First-principles data

r2SCAN meta-GGA gives an O atom (bonded to 3 In and 1 Zn; to 2 In and 1 Zn without the defect; 3.79 Å from the defect) at interstitial H (charge -1; as a hydroxyl; nearest metals Zn at 2.4 Å, Ga at 2.4 Å, Ga at 2.8 Å, Ga at 3.4 Å and Ga at 3.6 Å) in amorphous phase of InGaZnO4 (270 K/ps quench) (remark: not checked against measurements; a learned potential made the glass; metals trap two of the electrons, and in HSE06 such forms are almost never as stable as charge +1; includes a lasting rearrangement of the glass; without the cell's charged background, about 0.2 eV higher per unit of positive charge; with the core hole its sign may differ) an initial-state O 1s binding-energy shift (relative to its element's mean in the defect-free film) of 0.44 eV and an initial-state O 1s binding-energy shift (relative to the same atom without the defect) of 0.89 eV.